{"formula": "NaScSSe", "sg": "R3m", "xc": "PBEsol", "remark": "without LO-TO splitting", "top optical phonon [cm-1]": 317}
{"formula": "monoclinic Ni3ZnAg2Cu9", "sg": "Cm, #8", "xc": "PET-OMat-S (machine-learned potential)", "remark": "without LO-TO splitting", "top optical phonon [cm-1]": 256}
{"formula": "orthorhombic YbCoIn2", "sg": "Cmcm, #63", "xc": "MACE-MPA-0 (machine-learned potential)", "remark": "without LO-TO splitting", "top optical phonon [cm-1]": 164}
{"formula": "trigonal RuAgCo", "sg": "P3m1, #156", "xc": "PET-OMat-S (machine-learned potential)", "remark": "without LO-TO splitting", "top optical phonon [cm-1]": 273}
{"formula": "hexagonal lithium gallium oxide", "sg": "P63/mmc, #194", "xc": "MACE-MPA-0 (machine-learned potential)", "remark": "without LO-TO splitting", "top optical phonon [cm-1]": 864}
{"formula": "tetragonal Pb3CdSSe3", "sg": "P4mm, #99", "xc": "vdW-DF2", "remark": "without LO-TO splitting", "top optical phonon [cm-1]": 150}
{"formula": "CaMgPt4", "sg": "F-43m", "xc": "SevenNet-0 (machine-learned potential)", "remark": "without LO-TO splitting", "top optical phonon [cm-1]": 239}
{"formula": "triclinic C20H20AsF6O4S12", "sg": "P-1, #2", "case": "external pressure of 1 GPa", "xc": "rVV10", "remark": "without LO-TO splitting", "top optical phonon [cm-1]": 3091}
{"formula": "tetragonal carbon diselenide", "sg": "P42/mnm, #136", "case": "external pressure of 2 GPa", "xc": "rVV10", "remark": "without LO-TO splitting", "top optical phonon [cm-1]": 1230}
{"formula": "In6N2P3As", "sg": "P3m1", "xc": "MACE-MPA-0 (machine-learned potential)", "remark": "without LO-TO splitting", "top optical phonon [cm-1]": 498}
{"formula": "tetragonal Sr2CoH5", "sg": "I4mm, #107", "xc": "PBEsol", "remark": "without LO-TO splitting", "top optical phonon [cm-1]": 1715}
{"formula": "Mg3PbZn2S6", "sg": "P1", "xc": "PET-OMAD-S (machine-learned potential)", "remark": "without LO-TO splitting", "top optical phonon [cm-1]": 362}
{"formula": "rhombohedral Fe2AsBr", "sg": "R3m, #160", "xc": "MACE-MPA-0 (machine-learned potential)", "remark": "not the ground state; doubtful: it relaxed to a cell whose proportions differ from the given one's by over 8%; without LO-TO splitting", "top optical phonon [cm-1]": 208}
{"formula": "triclinic C14H10Br4FeS9", "sg": "P-1, #2", "case": "external pressure of 4 GPa", "xc": "rVV10", "remark": "without LO-TO splitting", "top optical phonon [cm-1]": 3070}
{"formula": "CsKAs3", "sg": "Fmmm", "xc": "PBEsol", "remark": "without LO-TO splitting", "top optical phonon [cm-1]": 283}
{"formula": "monoclinic Ba4SiCl4", "sg": "C2/m, #12", "xc": "PET-MAD-S 1.6 (machine-learned potential)", "remark": "without LO-TO splitting", "top optical phonon [cm-1]": 244}
{"formula": "tetragonal Ca2Cu5Al2", "sg": "P4/mmm, #123", "xc": "LDA", "remark": "without LO-TO splitting", "top optical phonon [cm-1]": 355}
{"formula": "monoclinic AuAg2In4", "sg": "C2/m, #12", "xc": "PET-OMAD-S (machine-learned potential)", "remark": "without LO-TO splitting", "top optical phonon [cm-1]": 161}
{"formula": "monoclinic Nb2V2C3", "sg": "C2/m, #12", "xc": "HSE06", "remark": "without LO-TO splitting", "top optical phonon [cm-1]": 736}
{"formula": "cubic ZnRh7", "sg": "Fm-3m, #225", "xc": "HSE12", "remark": "without LO-TO splitting", "top optical phonon [cm-1]": 259}
{"formula": "RbIF6", "sg": "R-3m", "xc": "PET-MAD-S 1.6 (machine-learned potential)", "remark": "without LO-TO splitting", "top optical phonon [cm-1]": 582}
{"formula": "orthorhombic Nb4Pt3Rh", "sg": "Pmmm, #47", "xc": "PET-OMat-S (machine-learned potential)", "remark": "without LO-TO splitting", "top optical phonon [cm-1]": 237}
{"formula": "tetragonal WRu3NiSi5", "sg": "P4mm, #99", "xc": "MACE-MPA-0 (machine-learned potential)", "remark": "without LO-TO splitting", "top optical phonon [cm-1]": 372}
{"formula": "cubic La3Cu4In4", "sg": "I-43m, #217", "xc": "PET-OMat-S (machine-learned potential)", "remark": "without LO-TO splitting", "top optical phonon [cm-1]": 251}